Computed values

harmonic transition-state theory on r2SCAN+rVV10//rev-vdW-DF2 run on (CH3)2NNH2* dissociation to CH3N(CH2)NH2* + H* on CH2CHCH2/Ru(0001) with 2.9 CH2CHCH2 species/nm², surface cell area 1.02 nm² (remark: the same calculation in rev-vdW-DF2 missed its lab check on clean surfaces' barriers; may be too fast, as any rise to the separated fragments isn't counted) finished: log10 kf(200 °C) in s⁻¹ = 8.7, log10 kf(300 °C) in s⁻¹ = 9.4, log10 kf(400 °C) in s⁻¹ = 9.9
r2SCAN-D4/SMD//B3LYP-D4 run on aqueous cleavage of the Sn-O bond of Sn(CH3)(OH)2-OSn(OH)2CH3 (a cluster model of a tin-oxo resist) by water, hydrolysis in pure water, 3 additional explicit water molecules (remark: this method missed its lab check; includes the metal's uptake of water; the metal may hold too few waters; forms with a further bridge, which can be much lower, were left out) finished: G_rel of the reactant complex (RC) at 25 °C, with the infinitely separated reactants set to zero = -24.4 kJ mol⁻¹, transition-state Gibbs energy with respect to the separated reactants (Sn–O scission, 25 °C) = -7.0 kJ mol⁻¹, product-complex free energy at 25 °C, referenced to the free reactants = -15.5 kJ mol⁻¹
HSE06-D3(BJ)//r2SCAN+rVV10 run on Ge(111) with a monolayer of H (one on each outermost Ge atom), etch step (*Ge)GeH(OH)2 + H2O(g) → *GeH + GeH(OH)3(g) (H2O breaking the last Ge-Ge back bond), 1.25 nm² surface cell (remark: r2SCAN+rVV10 missed its lab check on barriers) finished: energy barrier from the adsorbed reactants to the transition state = 1.68 eV, TS energy relative to isolated reactants = 1.26 eV, energy barrier for the back reaction from the adsorbed product complex = 1.10 eV
PBEsol on r2SCAN geometries run on MoP [P-6m2, #187], vacancy-mediated K diffusion, substituting for Mo, as a complex with a vacant Mo site (remark: not checked against measurements; a structure wasn't relaxed in its final electronic state; an upper bound; activation energies built on it missed their lab check) finished: Em in the (001) plane = 4.05 eV, upper-bound activation energy for migration in three dimensions = 5.68 eV, energy of the highest solute–vacancy exchange transition state above the lowest-energy solute–vacancy pair = 0.65 eV
r2SCAN+rVV10 run on LaAlO3 in non-crystalline form, one Kr atom, at the TS, bottleneck of one cell, d(center–nearest atom) = 1.93 Å in the unperturbed host, guest–host d_min = 2.66 Å for Kr···O (remark: a learned potential made the glass; bonds of the glass change) finished: atoms-in-molecules (AIM) charge on krypton = 0.01 e, Δr_max of the host atoms = 0.91 Å, E_strain (glass) = 1.46 eV, locked-in strain energy following removal of the guest species = 0.21 eV
HSE06 ΔSCF on r2SCAN geometries run on 4H-CSi, O–Si defect pair (O(i)–Si(C)), 4H polytype, charge -2, on the C site with 4 Si at 1.88 to 1.90 Å, atom: Si with 4 Si at 2.13 to 2.16 Å and 1 O at 2.21 Å, part of the defect (remark: such values missed their lab check; the frozen core may make Si's shifts 10 to 20% too large) finished: Si 2p core-level shift with respect to the site-averaged pristine bulk value = -4.00 eV
PW6B95-D3(BJ)//ωB97X-D3(BJ) run on gas-phase protolysis MoCp2Cl2 + HCOOH → Mo(HCOO)CpCl2 + CpH (remark: the same calculation in ωB97M-V missed its lab check on activation energies) finished: activation enthalpy at 298 K relative to the separated reactants on the triplet surface = 129.1 kJ mol⁻¹
rev-vdW-DF2 run on MoO2Br2* → MoO2Br* + Br* on Mo(110) precovered with 23.2 B/nm², surface cell area 1.12 nm² (remark: this method missed its lab check on clean surfaces' barriers; the saddle has no imaginary mode on a rigid slab) finished: saddle-point energy with respect to the gaseous reactant = -1.94 eV, transition-state energy relative to that on the clean surface, both referenced to the gas phase = 3.24 eV
HSE run on Si2CN4 [Aea2], interstitial Cr (remark: a lower state may be missing; this method missed its lab check on levels) finished: zero-phonon line for electron capture in charge state +2 = 3.31 eV, relaxation energy for electron capture in charge state +2 = 0.95 eV, average vibrational quantum for electron capture by a centre of charge +2 = 92 meV, classical nonradiative multiphonon (NMP) barrier for electron capture in charge state +2 = 1.45 eV, PL band maximum ħω_max for radiative capture of a CBM electron in charge state +2 = 2.35 eV, emission bandwidth at 300 K for electron capture by a center of charge +2 = 0.72 eV
r2SCAN on r2SCAN+rVV10 geometries run on hydroxylated (010) surface of β-Ga2O3 with OH densities of 5.8 nm⁻² (terminal) and 5.8 nm⁻² (bridging), N atom (in C4H12N2Sn; bonded to 2 C and Sn; one of 2 alike) of the adsorbed product of the step O-H* + O-Sn(NMe2)3* → (O)2Sn(NMe2)2* + HNMe2 (earlier: Sn(NMe2)4 binds at O-H and loses NMe2 as HNMe2), adsorbed at an areal density of 0.73/nm² (remark: the product may have lower forms) finished: atoms-in-molecules (AIM) charge on N in the ground state = -1.26 e, Bader charge on core-ionised N, counting the hole's positive charge = -1.18 e, number of electrons gained by the adsorbate on core-hole formation from Bader analysis, which overestimates the charge transfer = 0.19, peak-to-peak variation of the initial-state nitrogen 1s shift among like atoms = 0.19 eV
HSE run on hexagonal GeO2, Y–Si defect pair (Y(Ge)–Si(Ge)), charge 0, spin 1/2, about C1 symmetry, nucleus: Ge with 4 O at 1.70 to 1.77 Å, 4.04 Å from the atom with the most spin (remark: a lower, rearranged state exists; the isotropic part lacks core polarization) finished: isotropic ⁷³Ge hyperfine constant = 1.22 MHz, uniaxial part (A∥ − A_iso)/2 of the Ge-73 hyperfine tensor = -0.07 MHz
r²SCAN run on GaN, Na-on-Ga substitution (Na(Ga)), charge +1, C3v symmetry, atom: the defect's Na, with 4 N as neighbours (remark: the ground state's spin is unsure) finished: highest single-atom vibrational wavenumber with all other atoms frozen = 282 1/cm, Einstein-oscillator wavenumber ν̃_E for one atom vibrating along its second-stiffest axis in an otherwise rigid lattice = 278 1/cm, ν̃_E (softest axis, all other atoms fixed) = 253 1/cm
r²SCAN run on Si3W5 [I4/mcm, #140], W5Si3-type, (010)[001] shear, other stress components relaxed finished: strain perpendicular to the slip plane at a shear strain of 21% = 1.5 %, strain perpendicular to the slip plane at a shear strain of 22.6% = 1.7 %, strain perpendicular to the slip plane at a shear strain of 24.5% = 2.0 %, strain perpendicular to the slip plane at a shear strain of 28% = 2.5 %
RPBE//rev-vdW-DF2 run on Ir(CH2CHCH2)(CO)3* → Ir(CH2CHCH2)(CO)2* + CO* on CH2CHCH2-precovered Ir(211) (2.2 CH2CHCH2/nm²), surface cell area 1.82 nm² finished: saddle-point energy with respect to the gaseous reactant = 0.01 eV
r2SCAN on r2SCAN+rVV10 geometries run on hydroxylated monoclinic ZrO2(-111) surface (4.5 bridging OH/nm²), Si atom (bonded to 4 Cl, and to 2 O of the surface) of intact adsorbed SiCl4, adsorbed at an areal density of 0.75/nm² (remark: partly dissociated, with a bond stretched by over 18%; a bond of the surface opens) finished: atoms-in-molecules (AIM) charge on Si in the ground state = 2.98 e, Bader charge on core-ionised Si, counting the hole's positive charge = 2.48 e, number of electrons gained by the adsorbate on core-hole formation from Bader analysis, which overestimates the charge transfer = 0.43
r2SCAN+rVV10 run on ClF3 adsorbed on bare In0.5Ga0.5As(110), coverage 0.69 per nm², intact (remark: partly dissociated, with a bond stretched by over 18%; the alloy is an ordered stand-in; at best metastable, as a reacted form is lower in r2SCAN+rVV10) finished: shortest bond length between an F atom of the adsorbate and an In atom of the surface = 2.29 Å, shortest bond length between an F atom of the adsorbate and an Ga atom of the surface = 1.93 Å, largest change in chlorine-fluorine bond length on adsorption = 0.319 Å